Calculated properties

1. PdCo5Fe (R3m, no. 160), -2.4% uniaxial strain along [11-20], other dimensions held: DFT (PBEsol) calculated band gap 0.00 eV